Computed values

| compound | symmetry | theory | result |
|---|---|---|---|
| Na2CdSiO4 | I-42m | full matrix elements in PBEsol, on HSE06's bands | electron mobility calculated with full electron–phonon matrix elements 69 cm² V⁻¹ s⁻¹ |
| monoclinic Si2N2ICl | Pc | DFT-HSE06 | theoretical band gap 5.01 eV |
| Pb2MgZnTe4 | P3m1 | DFT-HSE06 | theoretical direct band gap 1.63 eV |
| T2-MgAl2C2 | - | DD-r2SCANH | excess of the smallest direct bandgap over the fundamental bandgap at the DD-r2SCANH level 1.33 eV |